Simulation summary

La₂Co₂S₅ (Pbam, No. 55) by r2SCAN+rVV10 -> net magnetic moment μ 0.00 Bohr magnetons per atom